Computed values

C diffusion along the Σ9 (221)[1-10] symmetric tilt grain boundary in fcc Au by PBEsol (remark: the same calculation in r2SCAN missed its lab check) -> segregation energy from its most stable site in bulk Au (negative if bound) -0.73 eV